Calculated properties

bare TiN(100) surface, trimethylindium adsorbed on a full inhibitor layer of butanethiol (bound by BuSH → C4H9S* + ½ H2; 5.6 per nm²), less one molecule per cell,, 1.78 nm² cell by transition-state theory on optB88-vdW//r²SCAN+rVV10 (remark: not checked against measurements; its electronic state is in doubt; the reference layer relaxed to a lower form; with estimated vibrations) => log10 of the molecular desorption rate constant in s⁻¹ at 150 °C 10.9, log10 of the molecular desorption rate constant in s⁻¹ at 250 °C 11.9, log10 of the molecular desorption rate constant in s⁻¹ at 350 °C 12.6
Ru (0001), bare, bis(cyclopentadienyl)cobalt adsorbed on a full inhibitor layer of butanethiol (bound by BuSH → C4H9S* + ½ H2; 5.7 per nm²), less one molecule per cell,, 1.57 nm² cell by transition-state theory on rev-vdW-DF2//r²SCAN+rVV10 (remark: not checked against measurements; with estimated vibrations) => log10 of the molecular desorption rate constant in s⁻¹ at 150 °C 12.3